Crystal	System	Theory	Remark	Median Ea for permeation (highest transition state on the easiest route through the glass vs. the free gas, n = 5 cells) [eV]	Energy barrier for diffusion along the easiest path through the glass (highest point minus lowest-energy site, median of 5 supercells) [eV]
amorphous MgAl2O4	one H2 molecule	PBE0-D3(BJ) on r2SCAN+rVV10 geometries	not checked against measurements; a learned potential made the glass; in some cells a lower path may be missing	1.73	1.60